Calculations on Cd5ZnS4Te2 (Pmm2) with HSE yield a cell volume per atom of 27.5 Å^3/atom.
Calculations on a neutral In interstitial in La5InTe4 (I4/m) (30-atom cell) with r2SCAN+D4 yield an average DOS within approximately ±0.4 eV of the Fermi level of 0.519 states/eV per atom.
Calculations on the (001) surface of WCr2 (I4/mmm) (13.2 Å film) with GGA-PBEsol yield a total magnetic moment per atom of 0.43 μB per atom.
Calculations on magnesium replacing gold (MgAu) in AuKSe<sub>2</sub> (P4/mbm) (12.5% Mg-doped) with r²SCAN yield an a of 7.774 Å, a unit-cell parameter c of 3.699 Å, a doped-site bond distance d<sub>avg</sub>, averaged over the 4 nearest neighbours of 2.595 Å and a ΔV/V (per-atom volumes) of 0.021 %.
Calculations on the (11-20) surface of Y2TeSe (P63/mmc) (4.1 Å film) with GGA-PBEsol yield an average DOS within approximately ±0.2 eV of the Fermi level of 0.767 states/eV per atom.
With HSE, we obtain for a neutral germanium-site vacancy (VGe) (site 8 of 11) in SnGe<sub>15</sub> (Amm2) (32-atom simulation cell) a theoretical gap between the highest occupied and lowest unoccupied levels of 0.000 eV.
Calculations on Cu<sub>2</sub>Au<sub>3</sub>Pd<sub>3</sub> (Immm) with EAM (force field) (remark: without LO-TO splitting) yield a top zone-centre optical mode of 199 cm-1.
With BLYP, we obtain for Mg2Cu (Fddd) an average DOS within approximately ±0.4 eV of the Fermi level of 0.320 states/eV per atom.